Co2FeTl in Fm-3m, on the lattice of Co2FeAl / PBEsol / mean nearest-neighbor separation 2.443 Å / average distance from the Tl site to its 8 nearest neighbors 2.443 Å
HfSi₇C₈ in P3m1, lattice parameters set to GeSi₇C₈ values / LDA / mean nearest-neighbor separation 1.864 Å / average distance from the Hf site to its 4 nearest neighbors 2.058 Å
PbGeCTe in P3m1, lattice parameters set to PbGeCSe values / rev-vdW-DF2 / mean nearest-neighbor separation 2.257 Å / average first-shell bond length around the Te site 2.703 Å
In2Ga3AlP6 in Cm, +1.6% biaxial strain in the (100) plane, other dimensions held / PBEsol / mean nearest-neighbor separation 2.407 Å / shortest P–neighbor distance in the first coordination shell 2.338 Å / longest P–neighbour distance in the first coordination sphere 2.564 Å
CdTe in P6₃/mmc, lattice parameters set to MnTe values / PBE / mean nearest-neighbor separation 2.867 Å / average distance from the Cd site to its 8 nearest neighbors 2.956 Å
Pd₂CuAg in C2/m, lattice parameters set to Pd₂AuAg values / PBE / mean nearest-neighbor separation 2.804 Å / average distance from the Cu site to its 12 nearest neighbors 2.842 Å
ordered MnGa₀.₇₅Al₀.₂₅ in Pmmm, lattice parameters set to Ti₄Ga₃Al values / PBEsol / mean nearest-neighbor separation 2.771 Å / average distance from the Mn site to its 12 nearest neighbors 2.784 Å
TaCrN2 in P-3m1, on the lattice of TaMoN2 / PBE / mean nearest-neighbor separation 2.176 Å / average distance from the Cr site to its 6 nearest neighbors 2.141 Å
ordered Sn₀.₅Ge₀.₅Te in R-3m, sheared by +6.75% between the [1-100] and [0001] axes / PBEsol / mean nearest-neighbor separation 2.921 Å / shortest Ge–neighbor distance in the first coordination shell 2.888 Å / longest Ge–neighbour distance in the first coordination sphere 3.018 Å
SnS2, sheet, +4% biaxial strain in its plane / PBEsol / mean nearest-neighbor separation 2.607 Å / vertical distance between the top and bottom atoms 2.842 Å / shortest Sn–neighbor distance in the first coordination shell 2.607 Å / longest Sn–neighbour distance in the first coordination sphere 2.607 Å
WGeSi in C2/m, (010) plane strained biaxially by +2.4%, remaining dimensions unchanged / r²SCAN / mean nearest-neighbor separation 2.647 Å / shortest Ge–neighbor distance in the first coordination shell 2.658 Å / longest Ge–neighbour distance in the first coordination sphere 2.873 Å
WC-type NbN, (0001) plane strained biaxially by +2%, remaining dimensions unchanged / PBEsol / mean nearest-neighbor separation 2.241 Å / shortest N–neighbor distance in the first coordination shell 2.241 Å / longest N–neighbour distance in the first coordination sphere 2.241 Å
anatase-type SnO₂, +3% strain along the [001] axis, no transverse cell relaxation / LDA / mean nearest-neighbor separation 2.058 Å / shortest O–neighbor distance in the first coordination shell 2.058 Å / longest O–neighbour distance in the first coordination sphere 2.101 Å
scheelite HfGeO₄, sheared by +2.25% between the [100] and [001] axes / r²SCAN / mean nearest-neighbor separation 1.831 Å / shortest Hf–neighbor distance in the first coordination shell 2.114 Å / longest Hf–neighbour distance in the first coordination sphere 2.279 Å
SnGeO4 in P21/c, +3% biaxial strain in the (001) plane, other dimensions held / PBE / mean nearest-neighbor separation 1.957 Å / shortest Sn–neighbor distance in the first coordination shell 2.075 Å / longest Sn–neighbour distance in the first coordination sphere 2.129 Å
Ru₄RhCoAl₆ in P4mm, (001) plane strained biaxially by +2.25%, remaining dimensions unchanged / PBEsol / mean nearest-neighbor separation 2.592 Å / shortest Rh–neighbor distance in the first coordination shell 2.610 Å / longest Rh–neighbour distance in the first coordination sphere 2.619 Å
Cd₂Bi in P6/mmm, lattice parameters set to In₂Bi values / PBE / mean nearest-neighbor separation 3.244 Å / average distance from the Cd site to its 11 nearest neighbors 3.450 Å
Ta₅As₄ in I4/m, lattice parameters set to Mo₅As₄ values / PBE / mean nearest-neighbor separation 2.607 Å / average first-shell bond length around the Ta site 2.725 Å
WTiO₄ in Cmmm, sheared by +2.4% between the [100] and [001] axes / PBE / mean nearest-neighbor separation 1.987 Å / shortest O–neighbor distance in the first coordination shell 1.969 Å / longest O–neighbour distance in the first coordination sphere 2.030 Å
cubic double perovskite Ba₂FeMoO₆, +1.5% strain along the [111] axis, no transverse cell relaxation / PBEsol / mean nearest-neighbor separation 2.143 Å / shortest Ba–neighbor distance in the first coordination shell 2.845 Å / longest Ba–neighbour distance in the first coordination sphere 2.875 Å
V4Pd2AlBi in Cm, on the lattice of Mn4Pd2AlBi / PBEsol / mean nearest-neighbor separation 2.670 Å / average distance from the V site to its 12 nearest neighbors 2.779 Å
Cu₂CdGeO₄ in P-3m1, lattice parameters set to Cu₂PbGeO₄ values / PBE / mean nearest-neighbor separation 1.942 Å / average distance from the Cd site to its 6 nearest neighbors 2.346 Å
AuInO₂ in P4mm, lattice parameters set to AuGaO₂ values / PBE+D3(BJ) / mean nearest-neighbor separation 2.185 Å / average distance from the In site to its 4 nearest neighbors 2.144 Å
zinc-blende CdS in F-43m, +3% uniaxial strain along [001], other dimensions held / PBEsol / mean nearest-neighbor separation 2.551 Å / shortest Cd–neighbor distance in the first coordination shell 2.551 Å / longest Cd–neighbour distance in the first coordination sphere 2.551 Å
ordered Ta₀.₅Nb₀.₅Mo₀.₅W₀.₅N₂ in Pmm2, sheared by +4.5% between the [100] and [010] axes / r²SCAN / mean nearest-neighbor separation 2.164 Å / shortest Nb–neighbor distance in the first coordination shell 2.185 Å / longest Nb–neighbour distance in the first coordination sphere 2.269 Å
Ti₄MoN₅ in R-3m, (0001) plane strained biaxially by +2%, remaining dimensions unchanged / PBE / mean nearest-neighbor separation 2.152 Å / shortest Ti–neighbor distance in the first coordination shell 2.137 Å / longest Ti–neighbour distance in the first coordination sphere 2.156 Å
Bi2P2SeS3Te2, sheet / PBE / mean nearest-neighbor separation 2.525 Å / vertical distance between the top and bottom atoms 6.861 Å / a 3.933 Å / unit-cell parameter b 7.101 Å / average distance from the P site to its 3 nearest neighbors 2.400 Å
BaCa₂F₆ in P-3m1, (0001) plane strained biaxially by +1.6%, remaining dimensions unchanged / PBEsol / mean nearest-neighbor separation 2.381 Å / shortest F–neighbor distance in the first coordination shell 2.283 Å / longest F–neighbour distance in the first coordination sphere 3.178 Å
ordered W₀.₅Mo₀.₅Te₂, 2D sheet, -0.75% in-plane biaxial strain / PBEsol / mean nearest-neighbor separation 2.717 Å / vertical distance between the top and bottom atoms 4.150 Å / shortest Mo–neighbor distance in the first coordination shell 2.680 Å / longest Mo–neighbour distance in the first coordination sphere 2.815 Å
Ru₃PtNi₈ in C2/m, lattice parameters set to Fe₃PtNi₈ values / PBEsol / mean nearest-neighbor separation 2.468 Å / average distance from the Ru site to its 12 nearest neighbors 2.505 Å
MoReS₃Te in P3m1, (0001) plane strained biaxially by -1.5%, remaining dimensions unchanged / PBE+D3(BJ) / mean nearest-neighbor separation 2.446 Å / shortest Re–neighbor distance in the first coordination shell 2.346 Å / longest Re–neighbour distance in the first coordination sphere 2.346 Å
RuMo in Cmmm / r²SCAN (remark: doubtful) / mean nearest-neighbor separation 2.682 Å / a 3.807 Å / unit-cell parameter b 3.816 Å